Simulation summary

La2GeSiTe in R3m by r2SCAN+rVV10 => ΔH_f -1.23 eV/atom
olivine-type NaLuSiO4 by r²SCAN => ΔH_f -3.20 eV/atom
Be2P2O7 in C2/m by r2SCAN+rVV10 => ΔH_f -2.64 eV/atom
Ca2YS3 in C2/m by r²SCAN => ΔH_f -2.38 eV/atom
ScVSi in P4/nmm by r²SCAN => ΔH_f -0.69 eV/atom
YTaB4 in P6/mmm by r²SCAN => ΔH_f -0.79 eV/atom
Mg2H2Se in P-3m1 by HSE => ΔH_f -0.58 eV/atom
NbNi4Ga4 in P63/mmc by r²SCAN => ΔH_f -0.41 eV/atom
Gd2S3-type Sc2O3 by r²SCAN => ΔH_f -3.71 eV/atom [expt.: Sc2O3 (Ia-3): formation enthalpy = -3.959 eV/atom (298 K)]
(AsI3)(PI3) in P3 by r2SCAN+rVV10 => ΔH_f -0.11 eV/atom
TiZn7 in Fm-3m by r²SCAN => ΔH_f -0.06 eV/atom
BaSi2B2O8 in P321 by r²SCAN => ΔH_f -2.99 eV/atom
Ba2OsN4 in P21/m by r²SCAN => ΔH_f -0.65 eV/atom
MgPt2Si in P-6m2 by r²SCAN => ΔH_f -0.64 eV/atom
CsCl3 in R-3m by r2SCAN+rVV10 => ΔH_f -1.33 eV/atom
MnNbO4 in I41md by r2SCAN+rVV10 => ΔH_f -2.60 eV/atom